{"compound": "Fe4Rh3Pt", "space_group": "Pmma", "method": "DFT-r2SCAN", "total magnetic moment per atom [μB per atom]": 2.08}
{"compound": "CrNiRh6", "space_group": "P4/mmm, No. 123", "method": "DFT-r2SCAN", "magnitude of the Ni quadrupole coupling constant [MHz]": 0.751, "highest-frequency Ni NQR line [MHz]": 0.375}